cubic HfO₇P₂ (Pa3̄) by r2SCAN → conduction-band effective mass 1.10 m_e
C₁₀H₁₄Cl₆N₄Sn (P1̄) by r²SCAN+rVV10 → conduction-band effective mass 1.70 m_e
C₃Sc₄ (I4̄3d) by r2SCAN → conduction-band effective mass 0.38 m_e
CmBr₄ (P1̄) by r²SCAN+rVV10 → conduction-band effective mass 14.00 m_e